Compound & Space group & System & Functional & Surface formation energy [J/m2] \\
\hline
YPt2Al & R-3m & (11-20) surface, 6.5 Å film & SevenNet-l3i5 (machine-learned potential) & 1.18 \\
Al6 Cu7(10$\bar{1}$1) slab & R$\bar{3}$m, No. 166 & 8.3 Å film & r2SCAN+D3(BJ) & 1.71 \\